Calculated properties

1. silver [Fm-3m, #225], N_i, under 1 bar of N2, if no compound forms: RPBE on rescaled r²SCAN geometries (remark: the same calculation in r2SCAN missed its lab check on heats of solution) log10 of the solubility in N atoms per host atom (100 °C) -51.5, log10 of the solubility in N atoms per host atom (400 °C) -30.4, log10 of the solubility in N atoms per host atom (800 °C) -20.5
2. α-cristobalite SiO2(101) with 4.9 single silanols per nm², reaction O-Si(SiCl3)Cl2* + iPrOH → O-Si(SiCl3)Cl(OiPr)* + HCl (co-reactant's ligand exchange; following O-H* + Si2Cl6 → O-Si(SiCl3)Cl2* + HCl; the grafted Si is bonded to one O of the surface; SiCl3 = trichlorosilyl), 1.63 nm² cell: RPBE//r²SCAN+rVV10 (remark: r2SCAN+rVV10 missed its lab check on barriers; a higher saddle may lie on the way) activation barrier (from the adsorbed state) 0.71 eV, transition-state energy (relative to the separated reactants) 0.66 eV, reverse barrier (from the adsorbed products) 0.83 eV